DFT results

2H-LiNbS2 (No. 194), (11-20)-oriented surface, 5.1 Å film
functional: PET-OMat-S (machine-learned potential)
surface energy: 1.24 J/m²

Mg2Ag5 (C2/m), (001) surface, 13.2 Å film
functional: EAM (force field)
surface energy: 0.91 J/m²

ScTe2Sb3Se (R3m), (11-20) surface, 4.2 Å film
functional: GGA-PBE
surface energy: -0.04 J/m²

ScCu3In2O6 (No. 12), (0 1 0)-oriented surface, 9.8 Å film
functional: GGA-PBEsol
surface energy: 0.95 J/m²

TiVO4 (No. 65), (0 1 0)-oriented surface, 13.0 Å film
functional: SevenNet-0 (machine-learned potential)
surface energy: 0.36 J/m²

Ge4Si3C (No. 8), (0 1 0)-oriented surface, 3.8 Å film
functional: LDA
remark: doubtful: it includes the strain energy of another functional's geometry
surface energy: 0.84 J/m²

chalcopyrite ZnSnP2 (I-42d), (110) surface, 4.0 Å film
functional: rev-vdW-DF2
remark: doubtful: it includes the strain energy of another functional's geometry
surface energy: 0.73 J/m²

CuAl3 (No. 164), (10-10)-oriented surface, 7.3 Å film
functional: GGA-PBEsol
surface energy: 0.76 J/m²

lithium gallate (No. 123), (1 1 0)-oriented surface, 4.2 Å film
functional: PBE+D3(BJ)
surface energy: 0.69 J/m²

titanium(III) oxide (No. 167), (0001)-oriented surface, 11.5 Å film
functional: GGA-PBE
remark: doubtful: it includes the strain energy of another functional's geometry
surface energy: 1.62 J/m²

zinc-blende cadmium selenide (No. 216), (1 1 0)-oriented surface, 4.4 Å film
functional: GGA-PBE
surface energy: 0.22 J/m²

HfTi2N3 (No. 139), (1 1 0)-oriented surface, 4.3 Å film
functional: PET-OMAD-S (machine-learned potential)
surface energy: 1.38 J/m²

MgZn2Te3 (No. 156), (11-20)-oriented surface, 4.4 Å film
functional: SevenNet-0 (machine-learned potential)
surface energy: 0.17 J/m²

CoCu2 (No. 139), (1 0 0)-oriented surface, 6.1 Å film
functional: r²SCAN
remark: doubtful: it includes the strain energy of another functional's geometry
surface energy: 2.04 J/m²

Na2ZnHfO4 (No. 12), (0 1 0)-oriented surface, 6.3 Å film
functional: SevenNet-l3i5 (machine-learned potential)
surface energy: 1.17 J/m²

Cr3Te2Se (No. 187), (11-20)-oriented surface, 5.7 Å film
functional: GGA-PBEsol
surface energy: 0.57 J/m²

TiMoC (P3m1), (11-20) surface, 6.0 Å film
functional: RPBE
remark: doubtful: it includes the strain energy of another functional's geometry
surface energy: 2.94 J/m²

FeCo2Ni (I-4m2), (100) surface, 7.0 Å film
functional: GGA-PBEsol
surface energy: 2.86 J/m²

In3P2Sb (No. 44), (0 1 0)-oriented surface, 6.4 Å film
functional: PBEsol+D3(BJ)
surface energy: 0.95 J/m²

C49-titanium disilicide, (1 0 0)-oriented surface, 8.9 Å film
functional: GGA-PBE
surface energy: 1.96 J/m²

Ge2Sc2SeTe4 (No. 8), (0 1 0)-oriented surface, 11.5 Å film
functional: WC
remark: doubtful: it includes the strain energy of another functional's geometry
surface energy: 0.26 J/m²

ordered Ta0.5Nb0.5C (No. 187), (11-20)-oriented surface, 9.3 Å film
functional: MACE-MPA-0 (machine-learned potential)
surface energy: 2.70 J/m²

Ga2AlSb3 (I-4m2), (100) surface, 8.8 Å film
functional: PBE+D4
remark: doubtful: it includes the strain energy of another functional's geometry
surface energy: 0.69 J/m²

NiMn (No. 166), (10-10)-oriented surface, 6.3 Å film
functional: GGA-PBEsol
remark: doubtful
surface energy: 3.13 J/m²

alpha-CsCl (Pm-3m), (110) surface, 5.6 Å film
functional: RPBE
remark: doubtful: it includes the strain energy of another functional's geometry
surface energy: 0.07 J/m²

RuAl2N3 (No. 59), (0 1 0)-oriented surface, 8.3 Å film
functional: LDA
remark: doubtful: it includes the strain energy of another functional's geometry
surface energy: 1.59 J/m²

Hf3Ge2 (No. 127), (1 0 0)-oriented surface, 7.2 Å film
functional: r²SCAN
remark: doubtful: it includes the strain energy of another functional's geometry
surface energy: 2.31 J/m²

MgHg2 (C2/m), (001) surface, 13.5 Å film
functional: MACE-MPA-0 (machine-learned potential)
remark: doubtful: the cells may differ in a second way, such as a distortion that only some of them made, so their differences needn't come from the stated change
surface energy: 0.43 J/m²

Ti2Mo2CN (I-4m2), (100) surface, 4.2 Å film
functional: LDA
remark: doubtful: it includes the strain energy of another functional's geometry
surface energy: 2.36 J/m²

IrPtGeSi (No. 11), (0 1 0)-oriented surface, 5.5 Å film
functional: PET-OMat-S (machine-learned potential)
surface energy: 1.49 J/m²

TaNbSe3 (No. 11), (0 1 0)-oriented surface, 3.4 Å film
functional: RPBE
remark: doubtful: it includes the strain energy of another functional's geometry
surface energy: 0.41 J/m²

Ru2Pt (Immm), (010) surface, 7.6 Å film
functional: SevenNet-l3i5 (machine-learned potential)
surface energy: 2.65 J/m²